Computed values

r2SCAN-D4/SMD//B3LYP-D4 run on HO₂⁻-mediated cleavage of the Si-N bond of the silicon nitride cluster model Si(NH₂)(OH)₂-NHSiH₃ in water, the O-O bond of HO₂⁻ staying intact, 3 added explicit waters, c(etchant) = 1 mol/L, associative path instead of the lowest path located (remark: this method missed its lab check; ωB97M-V's Si-N barriers are far below those from measured etch rates) finished: effective activation Gibbs energy at 25 °C (maximum rise above the lowest preceding minimum, reactants included) = 46.4 kJ/mol
PBEsol run on ZrO₂:(Y,Cl) in the polar Pca2₁ phase, 3.12% cation-site Y and 1.56% anion-site Cl, fully relaxed (zero stress), one Zr₃₁YO₆₃Cl SQS realization, single ferroelectric domain, Voigt axes 1 ∥ long lattice vector and 3 ∥ P counted from fluorite (remark: not checked against measurements) finished: elastic constant C11 = 353 GPa, elastic constant C22 = 358 GPa, elastic constant C33 = 347 GPa, elastic constant C23 = 120 GPa, elastic constant C13 = 105 GPa, elastic constant C12 = 141 GPa
r2SCAN run on amorphous In-Ga-Zn oxide (In:Ga:Zn = 3:1:2), O atom (bonded to 1 In, 1 Ga and 2 Zn; 2.49 Å from the defect) at an O vacancy holding one H (charge -1; as H on metal; the missing O was bonded to 3 In; nearest metals In at 1.9 Å, In at 2.2 Å, In at 2.2 Å, Zn at 3.5 Å and Zn at 3.5 Å) (remark: such values missed their lab check; a learned potential made the glass; it may ionize in a larger cell; metals trap two of the electrons, and in HSE06 such forms are almost never as stable as charge +1; includes a lasting rearrangement of the glass) finished: nuclear quadrupole coupling constant C_Q of ¹⁷O = 4.31 MHz, asymmetry ηQ of the quadrupole coupling tensor = 0.80
LAK on r2SCAN geometries run on amorphous In-Ga-O with In:Ga = 1:5, Ga atom (bonded to 5 O; 2.52 Å from the defect) at interstitial H (charge +1; as a hydroxyl; nearest metals Ga at 2.4 Å, Ga at 2.5 Å, Ga at 2.6 Å, Ga at 3.0 Å and Ga at 3.4 Å) (remark: such values missed their lab check; a learned potential made the glass) finished: C_Q (e²qQ/h) of ⁷¹Ga = 27.7 MHz
DD-PBE0 on HSE06 geometries run on 4H-carborundum, defect pair of a Si antisite on the C site and a Si antisite on the C site, 4H polytype, charge +1, spin 1/2, on the hexagonal site of C and the hexagonal site of C, about Cs symmetry, nucleus: Si with 3 C at 1.86 to 1.87 Å and 1 Si at 2.22 Å, 2.22 Å from the atom with the most spin, mean of 2 alike finished: N↑ − N↓ in the atom's Voronoi cell = 0.095 electrons
r2SCAN run on rhombohedral perovskite lanthanum aluminium oxide, defect pair of Mg at the Al position and an Al vacancy, net charge -2 e (remark: such values missed their lab check, which had only other elements) finished: initial-state shift in La 3d core-electron binding energy (ΔCEBE) from its perfect-crystal value, for a single atom 2.6 Å from the defect center = -0.18 eV, initial-state shift in La 3d core-electron binding energy (ΔCEBE) from its perfect-crystal value, for a single atom 2.8 Å from the defect center = -0.66 eV, initial-state shift in La 3d core-electron binding energy (ΔCEBE) from its perfect-crystal value, for a single atom 4.4 Å from the defect center = -0.24 eV, average change in lanthanum 3d binding energy from its perfect-crystal value for 2 atoms 4.5 Å from the defect center (initial-state approximation) = -0.12 eV
HSE06-D3(BJ)//r2SCAN+rVV10 run on α-cristobalite SiO2(101) with 4.9 single silanols per nm², reaction Y-O-H* + ZrCl4 → Y-O-ZrCl3* + HCl (next cycle's ligand exchange; following O-H* + YCp3 → O-Y(C5H5)2* + CpH and then O-Y(C5H5)2* + H2O → O-Y(C5H5)(OH)* + CpH and then O-Y(C5H5)(OH)* + H2O → O-Y(OH)2* + CpH; the grafted Y is bonded to three O and one OH of the surface), 1.63 nm² cell (remark: not checked against measurements; a surface group had already gained or lost an atom, unlike in the equation; the starting fragment isn't quite the equation's) finished: E(separated products) − E(separated reactants) = -0.77 eV, reaction energy from separated reactants to separated products at the most favorable site found = -0.93 eV, net energy change for adsorption plus surface reaction, starting from separated reactants and excluding product desorption = -1.41 eV, ΔE_des (gaseous product) = 0.64 eV
r2SCAN run on GaSb (F-43m) with Se on 6.25% of the Sb sites (1.1×10²¹ cm⁻³), periodic array of neutral dopants, at the undoped r2SCAN+rVV10 lattice (remark: the same calculation in HSE06 missed its lab check) finished: spin–orbit coupling (SOC) correction to the optical mass for rigid-band filling of the pure host to the same electron density = 2 %
r2SCAN run on amorphous In-Ga-Zn oxide (In:Ga:Zn = 1:1:2), O atom (bonded to 1 In, 1 Ga and 1 Zn; 3.08 Å from the defect) at interstitial H (charge -1; as a hydroxyl; nearest metals Zn at 2.4 Å, Zn at 2.4 Å, Zn at 2.5 Å, Zn at 2.8 Å and In at 2.9 Å) (remark: not checked against measurements; a learned potential made the glass; it may ionize in a larger cell; metals trap two of the electrons, and in HSE06 such forms are almost never as stable as charge +1; includes a lasting rearrangement of the glass; without the cell's charged background, about 0.2 eV higher per unit of positive charge; with the core hole its sign may differ) finished: O 1s XPS binding energy shift (initial-state approximation) referenced to the mean of all O sites in the defect-free film = -0.08 eV, initial-state O 1s core-level binding energy shift relative to the same atom in the defect-free structure = -0.16 eV
PBEsol run on polar orthorhombic (Pca21) ZrO₂ with La on 6.25% of the cation sites and compensating vacancies on 1.56% of the O sites, in-plane lattice fixed to the polar phase's (111) plane at -1% biaxial strain, most stable orientation of this phase, one Zr₃₀La₂O₆₃ special quasirandom structure (remark: not checked against measurements) finished: ΔE relative to the polar Pca2_1 film = 0.0 meV per formula unit
rev-vdW-DF2 with spin-orbit coupling run on ZrSSe/ZrSe₂ van der Waals bilayer in AbC AbC stacking, upper ZrSSe layer with S facing ZrSe₂, Se facing vacuum and Zr in between, registry given bottom first, anions in caps, strained to a shared lattice constant a (remark: not checked against measurements; rough, as the gap is nearly or fully closed) finished: vacuum-aligned VBM at Γ (upper-side vacuum) = -5.550 eV, layer 1 character of the valence-band maximum (bottom layer = 1) = 99 %, layer 2 character of the valence-band maximum (bottom layer = 1) = 1 %, conduction band minimum at M relative to the top vacuum level = -5.426 eV, wavefunction weight on layer 1 from the bottom at the conduction band edge Ec = 64 %, wavefunction weight on layer 2 from the bottom at the conduction band edge Ec = 36 %
RPBE//rev-vdW-DF2 run on N₂H₄(ad) → 2 NH₂(ad) on Mo(321) (C₆H₆ precoverage: 1.2 nm⁻²), slab cell with a surface area of 1.67 nm² (remark: no saddle was found on the path; the clean surface's cell may differ in width) finished: ΔE_max of the proposed path (covered − clean surface, gas-phase reference) = 0.15 eV
PBEsol ΔSCF on r2SCAN+rVV10 geometries run on bare β-Ga2O3(010), O atom (bonded to H and C; donating an H bond to O) of intact adsorbed acetic acid, coverage 0.73 per nm² (remark: not checked against measurements; the surface is metastable, as it has a lower form; at best metastable, as a reacted form is lower; a bond of the surface opens) finished: O 1s CLS vs. gaseous AcOH (O site bonded to H and C) = -2.61 eV
HSE06 at r2SCAN's lattice run on zircon-type hafnium(IV) silicate, defect pair of F at the O position and P at the Si position, defect charge -4, C1 point symmetry finished: d(P–O) at the defect = 1.659 Å, average distance between the defect F atom and 2 neighboring Hf atoms = 2.125 Å
r2SCAN with half a core hole run on In-Ga-Zn oxide (amorphous, 4:1:1 metal atomic ratio), O atom (neighbours Ga at 1.85 Å (which has 4 O), Zn at 1.92 Å (5 O), In at 2.17 Å (6 O)), defect-free, melt-quenched sample 6, broadened by 1 eV, energy scale aligned to the experimental peak of ZnO (remark: such values missed their lab check; a learned potential made the glass) finished: E_onset (O K-edge, σ = 0.25 Mb) = 532.23 eV, centroid energy of the O K-edge absorption spectrum between 528 and 548 eV = 538.79 eV, 1st peak energy in O K-XANES (of 3 peaks) = 534.8 eV, E_peak (O K-edge XAS, 2nd of 3 peaks) = 538.8 eV, position of the 3rd of 3 oxygen K-edge X-ray absorption peaks = 544.6 eV
transition-state theory on RPBE with PBEsol's prefactor run on single Cr atom adsorbed at the B step edge (triangular microfacet) of Rh(111) (remark: the same calculation in r2SCAN+rVV10 missed its lab check on barriers; the search for paths was incomplete; a saddle lies slightly off the traced path) finished: per-path rate constant for interlayer hopping down the step at 25 °C = 13000 s⁻¹, per-path rate constant for interlayer hopping down the step at 100 °C = 580000 s⁻¹, per-path rate constant for interlayer hopping down the step at 250 °C = 4.4e+07 s⁻¹, per-path rate constant for interlayer hopping down the step at 400 °C = 4.8e+08 s⁻¹
DD-PBE0 on HSE06 geometries run on cubic gallium monoarsenide, defect pair of S at the As position and a Ga vacancy, charge 0, spin 1, about Cs symmetry, nucleus: As with 4 Ga at 2.45 to 2.48 Å, 4.09 Å from the atom with the most spin, mean of 2 alike (remark: the ground state is unsure) finished: ⁷⁵As NQCC = 14.0 MHz, N↑ − N↓ in the atom's Voronoi cell = 0.046 electrons
PBEsol on HSE06 geometries run on monoclinic ZrO2 [P21/c], Si on Zr's site next to Si on Zr's site, charge +1, spin 1/2, about C1 symmetry, nucleus: Zr with 7 O at 2.05 to 2.26 Å, 2.21 Å from the atom with the most spin (remark: the isotropic part is numerically unsure by about 3 MHz; the isotropic part lacks core polarization) finished: ⁹¹Zr Fermi contact term A_iso = 8.96 MHz
PBEsol at r2SCAN's lattice run on cubic zinc telluride, defect pair of P at the Te position and a Te vacancy, charge +1, Cs symmetry, local vibrational mode: the highest of 4, mainly a stretch of Zn-P finished: harmonic vibrational frequency (64-site supercell, single k-point) = 370 1/cm
ωB97M-V//ωB97X-D3(BJ) run on the gas-phase dissociation WHEt5⁻ (rearranged) → WHEt4⁻ (rearranged) + C2H5 (remark: not checked against measurements; a ground state's spin is unsure) finished: ΔE of dissociation at 0 K = 1.99 eV
transition-state theory on HSE06-D3(BJ)//r2SCAN+rVV10 run on Cl-terminated (-111) surface of monoclinic HfO₂ with 9.2 Cl atoms per nm², ligand transfer Cl* + SiI(CH3)3 → I* + SiCl(CH3)3, which hands I to a top Hf atom (originally bonded to 4 O and 3 Cl), 1.31 nm² slab cell (remark: r2SCAN+rVV10 missed its lab check on barriers; a lower path may exist; includes the strain of a crowded layer; this method's largest rise lies between other states) finished: log10 of the pseudo-first-order rate constant in s⁻¹ per free site, from the gas at 1 Torr and 150 °C = -18.2, log10 of the pseudo-first-order rate constant in s⁻¹ per free site, from the gas at 1 Torr and 250 °C = -14.6, log10 of the pseudo-first-order rate constant in s⁻¹ per free site, from the gas at 1 Torr and 350 °C = -12.2, log10 of the rate coefficient in s⁻¹ for crossing the activation barrier from the adsorbed state, 150 °C = -12.5, log10 of the rate coefficient in s⁻¹ for crossing the activation barrier from the adsorbed state, 250 °C = -7.8, log10 of the rate coefficient in s⁻¹ for crossing the activation barrier from the adsorbed state, 350 °C = -4.6
r2SCAN run on ordered Hf₀.₅Zr₀.₅O₂ [Pc], Ti at the Hf position, spin-polarized, total moment 1 μB at charge state -1 and 2 μB at charge state -2 (remark: from an extrapolated curve; such barriers missed their lab check, and real ones can be far lower) finished: electron capture barrier from Marcus theory (initial charge state -1) = 0.07 eV
transition-state theory on ωB97M(2)//PBE0-D3(BJ) run on gas-phase reaction Ag(iPr-amd) + H2O → Ag(OH) + HiPr-amd, iPr-amd: N,N'-diisopropylacetamidinato (remark: not checked against measurements; the saddle lies below the separated products; the reactants first form a complex; the barrier from the reactants' complex may be much higher) finished: log10(k′/s⁻¹), with k′ the pseudo-first-order rate constant at 100 Pa co-reactant and 200 °C = 1.8, log10(k′/s⁻¹), with k′ the pseudo-first-order rate constant at 100 Pa co-reactant and 300 °C = 2.9
r2SCAN+rVV10//rev-vdW-DF2 run on the reaction Ru(CH2CHCH2)2(cod)* → Ru(CH2CHCH2)2* + cod* on Ru(0001) precovered with 7.5 O per nm², 1.59 nm² cell, cod: 1,5-cyclooctadiene (remark: the same calculation in rev-vdW-DF2 missed its lab check on clean surfaces' barriers) finished: activation energy from the adsorbed reactant = 1.63 eV, TS energy vs. gas-phase reactant = -0.27 eV